otavite (cadmium carbonate) [R-3c, no. 167]
functional: CHGNet 0.3.0 (machine-learned potential)
K0: 81 GPa
experiment: bulk modulus 97 GPa

Ta2Nb3C2N3 [Amm2], +3.6% biaxial strain in the (001) plane, other dimensions held
functional: r²SCAN
nearest-neighbor distance averaged over all atoms: 2.277 angstrom
distance from nitrogen to the closest atom in its first coordination shell: 2.248 angstrom
maximum distance from N to its first-shell neighbors: 2.323 angstrom